{"formula": "Pt2GeSn(100) surface", "sg": "#59", "case": "4.0 Å slab", "xc": "PBEsol", "electronic density of states near the Fermi level (within about 0.2 eV) [states/eV per atom]": 0.566}
{"formula": "V4Ni2P3(010) surface", "sg": "#38", "case": "20.9 Å slab", "xc": "r²SCAN", "electronic density of states near the Fermi level (within about 0.2 eV) [states/eV per atom]": 0.732}
{"formula": "Sr6AlSb2(10-10) surface", "sg": "#189", "case": "22.4 Å slab", "xc": "r²SCAN", "electronic density of states near the Fermi level (within about 0.2 eV) [states/eV per atom]": 0.575}
{"formula": "UPtIn(10-10) surface", "sg": "#189", "case": "12.6 Å slab", "xc": "LDA", "remark": "doubtful", "electronic density of states near the Fermi level (within about 0.2 eV) [states/eV per atom]": 2.816, "spin polarization P close to the Fermi level [%]": 28.61, "largest on-site spin moment [μ_B]": 2.208}
{"formula": "IrNi4", "sg": "I4/m", "case": "(100) surface, 8.4 Å film", "xc": "HSE06", "electronic density of states near the Fermi level (within about 0.2 eV) [states/eV per atom]": 0.247, "spin polarization P close to the Fermi level [%]": -3.82, "largest on-site spin moment [μ_B]": 1.112}
{"formula": "MoCoNi2Si5", "sg": "I-4m2", "case": "(100) surface, 7.5 Å film", "xc": "PBEsol", "electronic density of states near the Fermi level (within about 0.2 eV) [states/eV per atom]": 0.539}
{"formula": "Ti3W(001) surface", "sg": "#63", "case": "6.6 Å slab", "xc": "vdW-DF-cx", "electronic density of states near the Fermi level (within about 0.2 eV) [states/eV per atom]": 1.599}
{"formula": "Pd3Sb2", "sg": "Ibam", "case": "(010) surface, 10.9 Å film", "xc": "r2SCAN+rVV10", "electronic density of states near the Fermi level (within about 0.2 eV) [states/eV per atom]": 0.450}
{"formula": "PdNi4", "sg": "#87", "xc": "PBEsol", "electronic density of states near the Fermi level (within about 0.2 eV) [states/eV per atom]": 1.641, "spin polarization P close to the Fermi level [%]": -80.98, "Hill shear modulus [GPa]": 90.74, "modulus of elasticity (Hill average) [GPa]": 239.4, "stiffness matrix element C11 [GPa]": 324.1, "stiffness matrix element C12 [GPa]": 152.0}
{"formula": "Mg2LaPd2", "sg": "#139", "xc": "PBEsol", "electronic density of states near the Fermi level (within about 0.2 eV) [states/eV per atom]": 0.468, "Hill shear modulus [GPa]": 19.21, "modulus of elasticity (Hill average) [GPa]": 53.15, "stiffness matrix element C11 [GPa]": 94.84, "stiffness matrix element C12 [GPa]": 63.47, "stiffness matrix element C13 [GPa]": 63.11}
{"formula": "La3Cu(100) surface", "sg": "#44", "case": "7.2 Å slab", "xc": "r2SCAN+SOC", "electronic density of states near the Fermi level (within about 0.2 eV) [states/eV per atom]": 1.097}
{"formula": "ScHf2Rh4Zn(10-10) surface", "sg": "#166", "case": "3.9 Å slab", "xc": "HSE06", "electronic density of states near the Fermi level (within about 0.2 eV) [states/eV per atom]": 0.397}
{"formula": "W2Co3Ni3(10-10) surface", "sg": "#155", "case": "3.9 Å slab", "xc": "r²SCAN", "electronic density of states near the Fermi level (within about 0.2 eV) [states/eV per atom]": 0.823, "spin polarization P close to the Fermi level [%]": -19.54, "largest on-site spin moment [μ_B]": 1.844}
{"formula": "SrPd2In(10-10) surface", "sg": "#194", "case": "11.9 Å slab", "xc": "LDA (VWN)", "electronic density of states near the Fermi level (within about 0.2 eV) [states/eV per atom]": 0.468}
{"formula": "Mg2Ir3Sb(10-10) surface", "sg": "#164", "case": "3.8 Å slab", "xc": "r2SCAN+SOC", "electronic density of states near the Fermi level (within about 0.2 eV) [states/eV per atom]": 0.907}
{"formula": "LaIrZn", "sg": "Pnma", "case": "(001) surface, 12.3 Å film", "xc": "HSE03", "electronic density of states near the Fermi level (within about 0.2 eV) [states/eV per atom]": 0.420}
{"formula": "ThPtIn(10-10) surface", "sg": "#189", "case": "13.0 Å slab", "xc": "r2SCAN+SOC", "electronic density of states near the Fermi level (within about 0.2 eV) [states/eV per atom]": 0.652}
{"formula": "Ba2AuCuAs2", "sg": "#187", "xc": "HSE06", "electronic density of states near the Fermi level (within about 0.2 eV) [states/eV per atom]": 0.027}
{"formula": "Y3Ni2Si2", "sg": "Immm", "case": "(100) surface, 10.0 Å film", "xc": "PBEsol", "electronic density of states near the Fermi level (within about 0.2 eV) [states/eV per atom]": 0.858}
{"formula": "LaCoAl(010) surface", "sg": "#12", "case": "4.4 Å slab", "xc": "WC", "electronic density of states near the Fermi level (within about 0.2 eV) [states/eV per atom]": 0.740}
{"formula": "Au2CuSn4", "sg": "C2/m", "case": "(110) surface, 3.9 Å film", "xc": "HSE06", "remark": "doubtful", "electronic density of states near the Fermi level (within about 0.2 eV) [states/eV per atom]": 0.453}
{"formula": "Ta2Pd(110) surface", "sg": "#69", "case": "13.8 Å slab", "xc": "r2SCAN+SOC", "electronic density of states near the Fermi level (within about 0.2 eV) [states/eV per atom]": 0.779}
{"formula": "La5Se4S(110) surface", "sg": "#139", "case": "9.0 Å slab", "xc": "mBEEF", "remark": "doubtful", "electronic density of states near the Fermi level (within about 0.2 eV) [states/eV per atom]": 0.408}
{"formula": "Nb8Sn(110) surface", "sg": "#139", "case": "13.9 Å slab", "xc": "r2SCAN+SOC", "electronic density of states near the Fermi level (within about 0.2 eV) [states/eV per atom]": 1.163}